Cd2HfSnO6 (R3, no. 146) by PBEsol => volume 12.5 Å³/atom
Ca2CuO3 (Immm), +1% uniaxial strain along [001] by mBEEF => density of states within about 0.2 eV of the Fermi level 0.118 states/eV per atom
InAsS (P21/m, no. 11), +0.8% [100] uniaxial strain by LDA (remark: without LO-TO splitting) => highest zone-center phonon frequency 284 cm-1
MnNi5P (P4/mmm, no. 123) by PBEsol => transverse speed of sound in a polycrystal 3.413 km/s, elastic Debye temperature 508.8 K
MgSO4 (I-4, no. 82) by OFR2 => calculated band gap 5.73 eV
famatinite-type Cu3AsSe4, shear strain of +1.5% between the [110] and [001] directions by r2SCAN => mean distance to the nearest neighbour 2.390 Å, shortest distance from Se to its first shell of neighbours 2.378 Å, longest distance from Se to its first shell of neighbours 2.467 Å
ordered Sc0.4In0.2Al0.4N (R3m, no. 160) by r²SCAN+D3(BJ) => formation energy -1.40 eV/atom
HfPdAgIn (F-43m, no. 216) by PBEsol => phonon-limited resistivity at 300 K 29.7 μΩ cm
InGa3P2Sb2 (P-4m2), -1% biaxial strain in the (001) plane by LDA => volume 24.6 Å³/atom
ordered In0.8Al0.2Sb (I-4m2, no. 119), shear strain of +2.25% between the [110] and [001] directions by HSE06 => calculated band gap 0.54 eV
CsNa2Sc3Se6 (Cm, no. 8) by PBEsol => volume 25.2 Å³/atom
LiIn2SbTe2 (I-4m2, no. 119) by PBEsol => elastic constant C13 23.57 GPa, elastic constant C33 35.91 GPa, elastic constant C44 14.66 GPa, Poisson's ratio (Hill average) 0.312, longitudinal speed of sound in a polycrystal 3.060 km/s, transverse speed of sound in a polycrystal 1.599 km/s
MoRh (P4/mmm) by HSE06 => formation energy -0.24 eV/atom
Ti2AgPdGa2 (P-6m2, no. 187), P = 12 GPa by PBEsol => volume 14.3 Å³/atom
NbRuSi (I4mm, no. 107) by PET-OMat-S (machine-learned potential) => elastic constant C44 66.71 GPa, Poisson's ratio (Hill average) 0.327, longitudinal speed of sound in a polycrystal 6.091 km/s, transverse speed of sound in a polycrystal 3.090 km/s, elastic Debye temperature 421.4 K
Fe2CoPb (F-43m) by PBEsol => volume 13.5 Å³/atom
WGeSi (Cmmm) by PBEsol => phonon-limited resistivity at 300 K 16.9 μΩ cm
Cs2TlCl3 (Immm, no. 71), (001) biaxial strain, ε = +1.5% by SCAN+rVV10 => energy relative to the unstrained cell 1.231 meV/atom, mean in-plane stress, positive in tension 0.375 GPa
Zr3Cu2 (I4/mmm, no. 139) by PBEsol => formation energy -0.10 eV/atom
Cs2SnCl4Br2 (C2/m, no. 12) by vdW-DF2 => mean electron effective mass 0.61 m_e
ZrAgCd2 (P4/mmm, no. 123) by TM => density of states within about 0.2 eV of the Fermi level 0.964 states/eV per atom, mean Fermi velocity 3.732 10⁵ m/s
FrFeF6 (R-3m, no. 166) by PBEsol => bulk modulus 13 GPa
VPdSb (F-43m), at 2.5 GPa by LDA => net magnetic moment 0.67 μB/atom
CuAu-ordered CuAlSe2, -1.6% [110] uniaxial strain by vdW-DF-cx => lowest optical phonon at the zone centre (negative if imaginary) 57.33 cm⁻¹